orthorhombic barium dibromide (space group Pnma), temperature: 300 / r2SCAN+rVV10 / largest principal value of the r2SCAN BTE lattice thermal conductivity tensor at 300 K: 0.67 W/m-K / mean κ_lat at 300 K with no phonon–isotope scattering (r2SCAN phonon BTE): 0.64 W/m-K / Γ_4ph/Γ_total of heat-carrying phonons at 300 K (r2SCAN, BTE): 16 % / phonon mean free path at which the normalized cumulative κL reaches 0.5 (BTE with r2SCAN, T = 300 K): 4.6 nm
BaSr₂Br₅Cl (space group Pm), temperature: 300 / DFT-r2SCAN / largest principal value of the r2SCAN BTE lattice thermal conductivity tensor at 300 K: 0.62 W/m-K / smallest principal value of the lattice thermal conductivity tensor at 300 K from the Boltzmann transport equation with r²SCAN: 0.54 W/m-K / ratio of largest to smallest principal lattice thermal conductivity at 300 K from the phonon Boltzmann equation at the r²SCAN level: 1.15 / mean κ_lat at 300 K with no phonon–isotope scattering (r2SCAN phonon BTE): 0.57 W/m-K / mode-averaged phonon linewidth normalized by frequency at 300 K with the r2SCAN meta-GGA: 5.8 % / wave-like tunneling fraction of the lattice thermal conductivity at 300 K calculated with r2SCAN: 37 %
SrTh(PO₄)₂ (space group P1̄), temperature: 300 / DFT-r2SCAN / largest principal value of the r2SCAN BTE lattice thermal conductivity tensor at 300 K: 2.64 W/m-K / mean κ_lat at 300 K with no phonon–isotope scattering (r2SCAN phonon BTE): 2.33 W/m-K / Γ_4ph/Γ_total of heat-carrying phonons at 300 K (r2SCAN, BTE): 8 % / phonon mean free path at which the normalized cumulative κL reaches 0.5 (BTE with r2SCAN, T = 300 K): 15.4 nm / κL along a at 300 K (BTE, r2SCAN): 2.16 W/m-K / κL along b at 300 K (r2SCAN, phonon BTE): 2.20 W/m-K
K2ZnO2 (space group Ibam), temperature: 300 / DFT-r2SCAN / largest principal value of the r2SCAN BTE lattice thermal conductivity tensor at 300 K: 2.16 W/m-K / smallest principal value of the lattice thermal conductivity tensor at 300 K from the Boltzmann transport equation with r²SCAN: 0.95 W/m-K / ratio of largest to smallest principal lattice thermal conductivity at 300 K from the phonon Boltzmann equation at the r²SCAN level: 2.27 / mean κ_lat at 300 K with no phonon–isotope scattering (r2SCAN phonon BTE): 1.57 W/m-K / average phonon linewidth-to-frequency ratio at 300 K from the Boltzmann transport equation with r2SCAN: 6.3 % / phonon mean free path at which the normalized cumulative κL reaches 0.5 (BTE with r2SCAN, T = 300 K): 2.3 nm